| crystal | space group | system | method | remark | result |
|---|---|---|---|---|---|
| Al2Ca | Fd-3m | off-center Cl on Al's site | r²SCAN | not checked against measurements | formation energy above that of the most favorable Cl site, at the Al-rich extreme where the formation energy of a native defect falls to zero 0.73 eV; formation energy above that of the most favorable Cl site, at the Ca-rich extreme where the formation energy of a native defect falls to zero 0.00 eV; ΔE_f relative to the most stable Cl site (midpoint chemical potentials) 0.00 eV |
| breaking of the Zr-O bond in a cluster model of ZrO2, Zr(OH)3-OZr(OH)3, on reaction with HF2⁻ in the aqueous phase | - | 3 extra explicit H2O, [etchant] = 1 M, incoming ligand coordinates to the metal first | ωB97M-V/C-PCM//B3LYP-D4 | this method missed its lab check; includes the metal's uptake of water; the metal may hold too few waters; forms with a further bridge, which can be much lower, were left out | relative Gibbs energy of IM3 (bond unbroken, new non-aqua ligand on the metal center, separated reactants = 0, 25 °C) -165.1 kJ mol⁻¹; Gibbs free energy change at 25 °C from the separated reactants to transition state 4 (in which 2 H transfers occur) -113.1 kJ mol⁻¹; Gibbs energy of the fourth intermediate relative to the separated reactants (with the bond whole and a new group other than water on the metal, 25 °C) -118.5 kJ/mol; free-energy difference at 25 °C (fifth transition state, with Zr–O cleavage, minus separated reactants) -103.6 kJ mol⁻¹; Gibbs free energy of the product complex relative to the separated reactants at 25 °C -146.7 kJ mol⁻¹ |
| B3-type AlN with cation-site occupancies of 25% Ca and 25% Hf | - | no applied stress, one SQS realization with cell contents Al24Ca12Hf12N48 | r2SCAN+rVV10 | not checked against measurements | E − E_wz 143.3 meV per formula unit |
| B1 MgO | - | C atom occupying a Mg lattice site, q = +2, C relaxed off-site, no electron–phonon scattering, defect density 1e20 cm⁻³ | HSE06 (partly with r2SCAN force constants) + T-matrix and Boltzmann transport | the same calculation in r2SCAN missed its lab check on dopants that give free carriers; the defect's scattering is probably a little low | lattice thermal conductivity κ_L at 300 K including only the force-constant perturbation of the defect 35.9 W/m·K |
| NiAl (CsCl structure) Σ3 (112)[1-10] STGB containing Mo substituted for Ni | - | number of solute atoms per unit GB area = 1.24 nm⁻² | RPBE | not checked against measurements | most-stable-site segregation energy, bulk NiAl same-site reference, negative when bound -0.40 eV |
| tetragonal HfSiO4 | I4_1/amd, tetragonal | H interstitial, minimum-energy configuration at every charge state | HSE06 | not checked against measurements | relaxation volume in charge state -1 with the Fermi level at the valence band maximum 2.8 Å³; relaxation volume ΔV_rel of the -1 charge state, Fermi energy at the conduction band edge -1.1 Å³; rate of change of the formation energy with equibiaxial tensile strain in (001), charge -1, Fermi level at the top of the valence band 20 meV/%; strain sensitivity of the defect formation energy under [100] uniaxial tensile stress, signed minimum over orientations (q = -1, Fermi level at VBM) -13 meV/%; max ∂E_form/∂ε for [100] uniaxial stress, tension positive, maximum taken over orientations, charge state q = -1, ε_F = VBM 33 meV/% |
| hexagonal niobium platinum oxide Nb5Pt3O | P6_3/mcm, hexagonal | r2SCAN lattice parameters and atomic positions | PBEsol + Boltzmann transport with a constant mean free path | the same calculation in r2SCAN missed its lab check; the mean Hall coefficient's sign depends on the scattering that is assumed; may not be converged; so anisotropic that a polycrystal's value can lie far from the mean | ordinary low-field Hall coefficient R_H for B ∥ a at 295 K (negative for electrons) 3.40 ×10⁻¹⁰ m³/C; low-field ordinary Hall coeff. (295 K, B ∥ c, n-type negative) 11.5 ×10⁻¹⁰ m³/C; directionally averaged low-field Hall coefficient R_0 at T = 295 K 6.12 ×10⁻¹⁰ m³/C |
| calcium interstitial in amorphous SiBCN with 8% hydrogen | - | total charge 0, sample mean over the set of cells | DD-PBE0 on r2SCAN geometries | not checked against measurements; the glass is a bond-switching model; the guest binds to a flaw of the glass in some cells; a lower path may be missing | migration barrier over 10 Å from the lowest-energy site 2.67 eV |